1. silicon carbodiimide nitride (space group Aea2), substitutional Pd impurity at the C site: r²SCAN (remark: the spin is unsure; this charge state isn't settled) local moment on the Pd atom (charge +1, in its PAW sphere) 0.48 μB, local moment on the Pd atom (charge -1, in its PAW sphere) 0.39 μB, local moment on the Pd atom (charge -2, in its PAW sphere) 0.88 μB, local moment on the Pd atom (charge -3, in its PAW sphere) 0.64 μB
2. yttrium aluminum garnet (Y3Al5O12), substitutional Pd impurity at the Al site, at the 16a Wyckoff position with 6 O nearest neighbours, average distance 1.92 Å: r²SCAN (remark: the spin is unsure) local moment on the Pd atom (charge -1, in its PAW sphere) 1.38 μB, local moment on the Pd atom (charge -2, in its PAW sphere) 0.80 μB